Computed values

- amorphous ternary oxide containing gallium and zinc in a mole ratio of 1 to 2, Zn atom (neighbours O at 1.92, 1.97, 2.04 and 2.05 Å; nearest metal Zn at 2.87 Å; 4.65 Å from the defect) at an O vacancy (charge +1; the missing O was bonded to 2 Ga and 2 Zn; nearest metals Zn at 1.7 Å, Ga at 1.8 Å, Ga at 2.2 Å, Zn at 2.9 Å and Ga at 3.6 Å): LAK on r²SCAN geometries (remark: not checked against measurements; a learned potential made the glass; the isotropic part lacks core polarization; this form is never the stable one in HSE06) contact hyperfine coupling to the Zn-67 nucleus 14.5 MHz, principal ⁶⁷Zn hyperfine coupling constant of smallest magnitude 13.8 MHz, intermediate-magnitude principal component of the zinc-67 hyperfine interaction 13.9 MHz, principal ⁶⁷Zn HFCC (largest in magnitude) 15.9 MHz
- aqueous reaction H2O + [Si(OH)3(OB(OH)3)]⁻ → [B(OH)4]⁻ + Si(OH)4, undissociated species, c = 1 mol/L, pure H2O as implicit solvent only: PBE0-D3(BJ)/SMD//B3LYP-D4 (remark: checked against only a few measurements) ΔG at 25 °C 10.7 kJ mol⁻¹
- α-cristobalite SiO₂(101), θ(F) = 4.9 nm⁻², reaction Si* + F* + CF3COOH(g) → Si(CF3COO)* + HF(g) at a top Si atom (originally bonded to 3 O and 1 F), surface unit cell of 1.63 nm²: RPBE//r²SCAN+rVV10 (remark: not checked against measurements) reaction energy ΔE for taking up the ligand 0.81 eV
- N_O defect in a-In-Zn-O (In/Zn = 1/3), relative to half a molecule each of N₂ and O₂, electron chemical potential at the CBM, O site with original nearest neighbours Zn at 1.99, 2.02 Å and In at 2.13, 2.30 Å: DFT-HSE06 (remark: a learned potential made the glass; not checked against measurements, and a related check on crystals missed; a single hole may be bound too weakly; one site in one model) E_form, charge state 0 4.85 eV
- interstitial O in a non-crystalline In-Ga-Zn mixed oxide (In:Ga:Zn = 3:2:1 by moles of metal), at a site where it rests at charge 0 as a peroxide ion, with O bonded to Ga at 1.93 Å, In at 2.28 Å, and O bonded to In at 2.25 Å, Fermi level at the conduction band minimum, against ½O2: DFT-HSE06 (remark: a learned potential made the glass; not checked against measurements, and a related check on crystals missed; one site in one model) E_form, charge state -2 -0.79 eV
- gas-phase reaction Mo(OiPr)5 → MoH(OiPr)4 + Me2CO: transition-state theory on r²SCAN-D4//PBE0-D3(BJ) (remark: not checked against measurements; the saddle lies below the separated products) log10 k_uni (s⁻¹) in the high-pressure limit at 200 °C -3.6, log10 k_uni (s⁻¹) in the high-pressure limit at 300 °C -0.6, log10 k_uni (s⁻¹) in the high-pressure limit at 400 °C 1.4
- gas-phase dissociative electron attachment e⁻ + SiCl(OMe)2 → Si(OMe)2 + Cl⁻: ωB97M-V//ωB97X-D3(BJ) (remark: not checked against measurements) thermodynamic threshold (T = 0 K) -0.99 eV
- reaction SiF₃-SiH₃ + HF (Si-Si cleavage, aqueous, Si cluster model), associative alternative to the lowest reaction path identified, at 1 M etchant with 3 more explicit waters: ωB97M-V/C-PCM//B3LYP-D4 (remark: this method missed its lab check) maximum Gibbs energy rise from the reactants or any minimum to a later transition state at 25 °C 125.9 kJ mol⁻¹
- non-crystalline Si₃N₄ with 4.3 surface NH₂ and 4.3 surface NH per square nanometer, reaction C11H19O2* + H2 → Hthd + H* at a full inhibitor layer of 2,2,6,6-tetramethyl-3,5-heptanedione (enol) (bound by Hthd + NH2* → C11H19O2* + NH3; 1.7 per nm²), 1.16 nm² surface unit cell, gas-phase pressure of 10 Pa: transition-state theory on rev-vdW-DF2//r²SCAN+rVV10 (remark: r2SCAN+rVV10 missed its lab check on layers' densities and losses; its edge-sharing tetrahedra may be unusually reactive; one patch of a glass that a learned potential made; the slab has a lower form) Arrhenius-form activation energy for release of the gaseous product from the surface at 250 °C 0.62 eV, common logarithm of k_des in s⁻¹ for the volatile product at 250 °C 12.3
- polar orthorhombic (Pca21) HfO₂ with Be on 3.12% of the cation sites and compensating vacancies on 1.56% of the O sites, at zero stress, one Hf₃₁BeO₆₃ SQS realization, spatially uniform switching, roles of polar and spacer layers exchanged: DFT (LDA) (remark: not checked against measurements) relative energy of the reversed state (initial state = 0, dopants not redistributed) -4.3 meV per formula unit, Ps = ΔP/2 along the c axis 50.4 μC cm⁻²
- α-aluminium oxide (space group R3̄c), Niᵢ defect: r²SCAN with HSE06 band edges (remark: a lower state may be missing; less sure for a partly filled d or f shell; an unsure finite-size correction; the host's gap may be too narrow) (3+/2+) CTL above the VBM 0.99 eV, (3+/2+) CTL below the CBM 7.12 eV
- (111) face of bare copper, ordered monolayer of the carboxylic acid C5H10O2 (R-COOH → RCOO* + ½ H2, R = butyl), surface density 5.21 molecules per nm², 2 in each cell: rev-vdW-DF2 N_gauche in the tails 0 per cell, avg. no. of bonds to substrate 2 per molecule, average O(molecule)–Cu(surface) bond distance 2.00 Å
- one In atom on suspended single-layer 1H-MoSe₂ with a vacancy cluster of one Mo plus its six nearest-neighbour Se atoms: r²SCAN+rVV10 (remark: not checked against measurements; the empty opening is metastable; the atom falls into the opening, which then holds it; a hop in from further out wasn't calculated; leaving the opening costs more) penetration barrier through the sheet from the landing site 0.00 eV
- one N atom replacing one O atom in a-InGaZnO₄, first shell of the O site before the defect is introduced: Ga at 1.89 Å, Zn at 1.95 Å, In at 2.12 Å: DD-PBE0 (remark: a learned potential made the glass; not checked against measurements, and a related check on crystals missed; a single hole may be bound too weakly; one site in one model; includes a lasting rearrangement of the glass) donor ionization energy (+/0) 1.38 eV, (+/0) CTL above the VBM 1.97 eV
- bare tungsten(110), HfCl4 adsorbed on a full inhibitor layer of tris(dimethylamino)(methyl)silane (bound by SiMe(NMe2)3 → SiC5H15N2* + C2H6N*; 1.3 per nm²), 1.48 nm² surface unit cell, gas-phase pressure of 10 Pa: transition-state theory on optB88-vdW//r²SCAN+rVV10 (remark: not checked against measurements; with estimated vibrations) log10 of the equilibrium fractional coverage of the molecular (non-dissociated) precursor state at 250 °C, ignoring its reactions -7.9
- P42/nmc-phase ZrO₂ with 6.25% Y and 6.25% Ga cation substitution, compensated by vacancies on 3.12% of the O sites, zero external stress, random alloy modelled by one Zr₂₈Y₂Ga₂O₆₂ SQS: HSE06 on r²SCAN+rVV10 geometries (remark: not checked against measurements) calculated E_gap (counting any defect levels) 5.54 eV
- the gas-phase dissociative electron attachment e⁻ + NiCl2(C2H4) → NiCl2⁻ + C2H4: B2GP-PLYP-D3(BJ)//ωB97X-D3(BJ) (remark: not checked against measurements) thermodynamic threshold (T = 0 K) -2.82 eV
- a-HfO₂ (6.7 OH/nm²), MoO2Cl2 adsorbed on a full inhibitor layer of butylphosphonic acid (bound by BuPO3H2 + OH* → PC4H10O3* + H2O; 3.3 per nm²), less one molecule per cell,, 1.19 nm² surface unit cell, gas-phase pressure of 10 Pa: transition-state theory on rev-vdW-DF2//r²SCAN+rVV10 (remark: not checked against measurements; one patch of a glass that a learned potential made; with estimated vibrations) log10 of the equilibrium fractional coverage of the molecular (non-dissociated) precursor state at 400 °C, ignoring its reactions -8.3
- bare ruthenium(0001), reaction Ru(EtCp)(dmpd) → C14H19Ru* + H* (by C-H scission; Ru(EtCp)(dmpd) = (2,4-dimethylpentadienyl)(ethylcyclopentadienyl)ruthenium) at a full inhibitor layer of aniline (bound by aniline → C6H6N* + ½ H2; 1.9 per nm²), less one molecule per cell,, 1.57 nm² surface unit cell, gas-phase pressure of 10 Pa: transition-state theory on optB88-vdW//r²SCAN+rVV10 (remark: not checked against measurements; with estimated vibrations) log10(r_net / s⁻¹) per site at 150 °C, competing reactions neglected 4.2, log10(r_net / s⁻¹) per site at 250 °C, competing reactions neglected 4.1, log10(r_net / s⁻¹) per site at 350 °C, competing reactions neglected 4.1
- Ge (Fd-3m) doped with 0.463 at.% substitutional In (2.0×10²⁰ cm⁻³), periodically repeated neutral dopants, lattice constants fixed at the undoped r2SCAN values, no SOC, L-point conduction band edge: TASK on r²SCAN geometries (remark: the same calculation in HSE06 missed its lab check) Burstein–Moss shift ΔEBM (undoped host, rigid bands, same hole concentration) 0.332 eV, optical mass m_opt of the pristine host in the rigid-band approximation (RBA) at equivalent hole doping 0.238 m_0, unscreened plasma frequency ħω_p (rigid-band model of the undoped host, same hole density) 1.08 eV
- SiHMe3 adsorbed on Si(100)-(2×1), with one H on each dimer atom, associative (non-dissociative) adsorption at 0.85 nm⁻²: ωB97M-V//r²SCAN+rVV10 (remark: not checked against measurements) adsorption energy, negative when adsorption is favourable -0.40 eV
- amorphous InGaZnO_x (In/Ga/Zn molar ratio 2/1/1), O atom (of those within 4 Å) whose 1s level changes most at an O vacancy (charge 0): r²SCAN with half a core hole (remark: such values missed their lab check; a learned potential made the glass; some sites may ionize in a larger cell; some sites include a lasting rearrangement of the glass) change in centroid energy of an atom's O K-edge absorption on introducing the defect, average of 16 sites -0.11 eV, defect-induced shift of the O K-edge XAS centroid for the same atom (lowest of 16 sites) -0.64 eV, shift in the center of gravity of the O K-edge absorption spectrum relative to the same atom in the defect-free structure, highest value among 16 sites 0.42 eV, 1σ width of the distribution of O K-edge absorption centroid shifts over 16 sites 0.26 eV, O K-edge absorption centroid shift relative to the same atom without the defect, averaged over the 3 sites coordinated by 2 In and 1 Ga 0.19 eV, O K-edge absorption centroid shift relative to the same atom without the defect, averaged over the 4 sites coordinated by 2 In and 1 Zn -0.19 eV
- 4H-carborundum, Be(Si) defect, site 2b, first coordination shell 4 × C, average site–C distance 1.89 Å: DD-RSH-CAM (remark: this charge state isn't settled) distance between Be and its nearest neighbor C in the 0 charge state 1.77 Å, off-center displacement of Be (charge state 0) 0.34 Å, distance between Be and its nearest neighbor C in the -1 charge state 1.81 Å, off-center displacement of Be (charge state -1) 0.26 Å
- scission of surface-bound Rh(CH₃)(CO)₂ into surface-bound Rh(CO)₂ and CH₃ on Rh(211): rev-vdW-DF2 (remark: this method puts whole depositions too far uphill) reaction energy for separately adsorbed reactants and products -0.29 eV
- TiO₂ in the rutile structure, (100) layer biaxially strained by 0%, P42/mnm space group: r²SCAN+rVV10 (remark: not checked against measurements) strain energy E_strain relative to the zero-stress cell 0.0 meV per formula unit, in-plane stress (σxx + σyy)/2 (tensile positive) 0.0 GPa
- CH₃N(CH₃)CH₂CHN(CH₂)CH₃ on the Si-terminated (111) surface of NiSi₂: rev-vdW-DF2 Bader charge on the adsorbate (net) -1.02 e, adsorption-induced work function change at a coverage of one adsorbate per 1.15 nm² -0.90 eV, largest harmonic frequency of the adsorbed species 3013 cm^-1
- β-gallia, As(Ga) defect, 4i site, CN = 6 (O), d_avg = 2.00 Å, each μ equal to that of the pure element: DFT-HSE06 (remark: not checked against measurements) midgap formation energy 2.10 eV, equilibrium charge state for a mid-gap Fermi level 2 e, energy of formation for net charge +2 with the electron chemical potential at the VBM -2.12 eV, energy of formation for net charge 0 with the electron chemical potential at the VBM 3.71 eV
- charge-compensated Ga-doped tetragonal Hf₀.₅Zr₀.₅O₂ (P42/nmc) with Ga on 12.5% of cation sites and vacancies on 3.12% of O sites, epitaxially strained to the (111) plane of the polar phase at 0% biaxial strain, in its own lowest-energy orientation, single Hf₁₄Zr₁₄Ga₄O₆₂ SQS: DFT-r2SCAN (remark: not checked against measurements; the tetragonal cell is distorted, and is tetragonal only on average) short lattice constant of the pseudocubic cell 5.058 Å, intermediate pseudocubic lattice constant 5.084 Å, maximum pseudocubic lattice parameter 5.202 Å
- dissociation of Ir(cyclo[C(CHCH₃)CHCHCHCH])(COD)* into Ir(COD)* and cyclo[C(CHCH₃)CHCHCHCH]* on the Ir(111) surface, cod: 1,5-cyclooctadiene: harmonic transition-state theory on r²SCAN+rVV10//rev-vdW-DF2 (remark: the same calculation in rev-vdW-DF2 missed its lab check on barriers) base-10 logarithm of the forward reaction rate constant in s⁻¹ at 200 °C 9.2, base-10 logarithm of the forward reaction rate constant in s⁻¹ at 300 °C 10.0, base-10 logarithm of the forward reaction rate constant in s⁻¹ at 400 °C 10.5, log10 of the backward rate constant in site⁻¹ s⁻¹ at 300 °C and unit coverages 4.1
- gaseous SiH2I2, 10 Pa in 100 Pa N₂: unimolecular rate theory on r²SCAN-D4//PBE0-D3(BJ) (remark: the same calculation in ωB97M-V missed its lab check on main-group rates) base-10 logarithm of the total one-step unimolecular dissociation rate in s⁻¹ at 100 °C -21.4, base-10 logarithm of the total one-step unimolecular dissociation rate in s⁻¹ at 200 °C -14.1, base-10 logarithm of the total one-step unimolecular dissociation rate in s⁻¹ at 300 °C -9.3, base-10 logarithm of the total one-step unimolecular dissociation rate in s⁻¹ at 400 °C -6.1, temperature for a total one-step unimolecular decomposition rate of 0.01 s⁻¹ 600 °C
- hexagonal wurtzite Al₀.₇₅Sc₀.₂₅N with 2.08% anion-site P doping, zero external stress, random alloy modelled by one Al₃₆Sc₁₂PN₄₇ SQS: DFT-HSE06 (remark: the same calculation in r2SCAN+rVV10 missed its lab check) ε∞ perpendicular to c 4.69, optical dielectric constant along the c-axis 4.93
- AlN(101̄0) with coadsorbed NH₂ and H, one on each first-layer Al and N atom, respectively, Al atom (in AlClH2N; bonded to N and Cl, and to 2 N of the surface) of the adsorbed product of the step N-AlMeCl* + NH3 → N-AlCl(NH2)* + CH4 (earlier: AlMe2Cl monomer binds at N-H and loses Me as CH4), surface coverage 1.08 nm⁻²: r²SCAN ΔSCF on r²SCAN+rVV10 geometries (remark: its lab check passed, but had no case like this; the product may have lower forms) Al 2p3/2 chemical shift referenced to the substrate's own Al 2p3/2 line 0.70 eV, Al 2p3/2 initial-state shift vs. the substrate line 0.27 eV, screening component of the substrate-referenced aluminum 2p3/2 binding-energy shift 0.43 eV